Calculated properties

When the gas-phase bond fission of TiH2F yielding TiH2 + F is calculated with ωB97M-V//ωB97X-D3(BJ) (remark: not checked against measurements; an electronic state is unsure), the bond cleavage energy at 0 K is 6.25 eV.
We ran ωB97M-V//ωB97X-D3(BJ) on the gas-phase bond fission of ScCl2(SH) yielding ScCl(SH) + Cl (remark: not checked against measurements) and found that its bond cleavage energy at 0 K is 5.12 eV.
When the gas-phase dissociation NHEt → C2H5 + NH (parent molecule: ethylaminyl radical) is calculated with B2GP-PLYP-D3(BJ)//ωB97X-D3(BJ) (remark: not checked against measurements), the bond cleavage energy at 0 K is 3.25 eV.
When the gas-phase bond fission of MoSCl2 yielding MoCl2 + S is calculated with B2GP-PLYP-D3(BJ)//ωB97X-D3(BJ) (remark: not checked against measurements; spin-contaminated), the bond cleavage energy at 0 K is 4.76 eV.
When the gas-phase dissociation ZrCl3(OtBu) → ZrCl2(OtBu) + Cl is calculated with B2GP-PLYP-D3(BJ)//ωB97X-D3(BJ) (remark: not checked against measurements), the bond cleavage energy at 0 K is 5.07 eV.
We ran r²SCAN-D4//ωB97X-D3(BJ) on the gas-phase dissociation MoMe(CO)2 → MoMe(CO) + CO (remark: not checked against measurements) and found that its bond cleavage energy at 0 K is 2.07 eV.
When the gas-phase dissociation PH2(OEt) → PH(OEt) + H is calculated with ωB97M-V//ωB97X-D3(BJ) (remark: not checked against measurements), the bond cleavage energy at 0 K is 3.32 eV.
We ran B2GP-PLYP-D3(BJ)//ωB97X-D3(BJ) on the gas-phase bond fission of CuBr2 yielding CuBr + Br (remark: not checked against measurements; the double hybrid and the other functionals disagree) and found that its bond cleavage energy at 0 K is 1.30 eV.
We ran r²SCAN-D4//ωB97X-D3(BJ) on the gas-phase dissociation PH(iPr) → PH + iPr (remark: not checked against measurements) and found that its bond cleavage energy at 0 K is 2.45 eV.
When the gas-phase bond fission of SnOCl2 yielding SnOCl + Cl is calculated with PBE0-D3(BJ)//ωB97X-D3(BJ) (remark: not checked against measurements), the bond cleavage energy at 0 K is 2.74 eV.
We ran CCSD(T)//ωB97X-D3(BJ) on the gas-phase dissociation InMe2(NCO) → InMe(NCO) + CH3 (remark: not checked against measurements) and found that its bond cleavage energy at 0 K is 2.69 eV.
We ran PBE0-D3(BJ)//ωB97X-D3(BJ) on the gas-phase bond fission of SiCl2I yielding SiClI + Cl (remark: not checked against measurements) and found that its bond cleavage energy at 0 K is 3.05 eV.
When cleavage of the CrO–OH bond in gas-phase CrO(OH) is calculated with PBE0-D3(BJ)//ωB97X-D3(BJ) (remark: not checked against measurements), the bond cleavage energy at 0 K is 4.38 eV.
We ran B2GP-PLYP-D3(BJ)//ωB97X-D3(BJ) on the gas-phase dissociation GaH(NMe2) → GaH + NMe2 (remark: not checked against measurements) and found that its bond cleavage energy at 0 K is 1.74 eV.
When the gas-phase dissociation HfCl4(SMe2) → HfCl3(SMe2) + Cl is calculated with PBE0-D3(BJ)//ωB97X-D3(BJ) (remark: not checked against measurements), the bond cleavage energy at 0 K is 5.06 eV.
When cleavage of the GaCl3–PH3 bond in gas-phase GaCl3(PH3) is calculated with CCSD(T)//ωB97X-D3(BJ) (remark: not checked against measurements), the bond cleavage energy at 0 K is 0.67 eV.
When the gas-phase bond fission of CH2Cl2 yielding CH2Cl + Cl is calculated with r²SCAN-D4//ωB97X-D3(BJ) (remark: not checked against measurements), the bond cleavage energy at 0 K is 3.18 eV.
When the gas-phase dissociation WO(NMe2) → WO + NMe2 is calculated with r²SCAN-D4//ωB97X-D3(BJ) (remark: not checked against measurements; a ground state's spin is unsure), the bond cleavage energy at 0 K is 3.87 eV.
We ran B2GP-PLYP-D3(BJ)//ωB97X-D3(BJ) on the gas-phase dissociation benzotriazole → C6H4N3 (SMILES c1ccc2c(c1)[N]N=N2) + H (remark: not checked against measurements; spin-contaminated) and found that its bond cleavage energy at 0 K is 4.60 eV.
We ran PBE0-D3(BJ)//ωB97X-D3(BJ) on cleavage of the Mo(C4H6)–CO bond in gas-phase Mo(C4H6)(CO) (ligand: butadiene) (remark: not checked against measurements; a ground state's spin is unsure) and found that its bond cleavage energy at 0 K is 2.24 eV.
We ran B2GP-PLYP-D3(BJ)//ωB97X-D3(BJ) on the gas-phase dissociation Zn(NH2)2 → Zn(NH2) + NH2 (remark: not checked against measurements) and found that its bond cleavage energy at 0 K is 3.60 eV.
When the gas-phase dissociation EtOH → OEt + H (parent molecule: ethanol) is calculated with r²SCAN-D4//ωB97X-D3(BJ) (remark: not checked against measurements; a structure keeps a stray imaginary mode), the bond cleavage energy at 0 K is 4.12 eV.
We ran PBE0-D3(BJ)//ωB97X-D3(BJ) on the gas-phase bond fission of IrO(OH)2 yielding Ir(OH)2 + O (remark: not checked against measurements; includes a large, rough spin-orbit shift; a ground state's spin is unsure) and found that its bond cleavage energy at 0 K is 4.81 eV.
When the gas-phase dissociation PMe2(OtBu) → PMe2 + OtBu is calculated with ωB97M-V//ωB97X-D3(BJ) (remark: not checked against measurements), the bond cleavage energy at 0 K is 3.70 eV.
We ran ωB97M-V//ωB97X-D3(BJ) on the gas-phase bond fission of NHCl2 yielding NCl2 + H (remark: not checked against measurements) and found that its bond cleavage energy at 0 K is 3.38 eV.
When the gas-phase dissociation Si(NH2)(NMe2)2 → Si(NMe2)2 + NH2 is calculated with ωB97M-V//ωB97X-D3(BJ) (remark: not checked against measurements), the bond cleavage energy at 0 K is 2.40 eV.
When the gas-phase bond fission of SbOBr3 yielding SbBr3 + O is calculated with PBE0-D3(BJ)//ωB97X-D3(BJ) (remark: not checked against measurements), the bond cleavage energy at 0 K is 2.25 eV.
We ran PBE0-D3(BJ)//ωB97X-D3(BJ) on cleavage of the ZnCl2–AsH3 bond in gas-phase ZnCl2(AsH3) (remark: not checked against measurements) and found that its bond cleavage energy at 0 K is 0.35 eV.
We ran r²SCAN-D4//ωB97X-D3(BJ) on the gas-phase dissociation Zr(NMe2)2(OH) → Zr(NMe2)2 + OH (remark: not checked against measurements; a ground state's spin is unsure) and found that its bond cleavage energy at 0 K is 5.51 eV.
We ran ωB97M-V//ωB97X-D3(BJ) on the gas-phase bond fission of NiI2 yielding NiI + I (remark: not checked against measurements) and found that its bond cleavage energy at 0 K is 2.23 eV.
When the gas-phase dissociation AgCl(N2) → Ag(N2) + Cl is calculated with CCSD(T)//ωB97X-D3(BJ) (remark: not checked against measurements; a ligand is only loosely held, with no true bond), the bond cleavage energy at 0 K is 3.67 eV.
We ran ωB97M-V//ωB97X-D3(BJ) on the gas-phase bond fission of SeO2Cl2 yielding SeO2Cl + Cl (remark: not checked against measurements) and found that its bond cleavage energy at 0 K is 1.99 eV.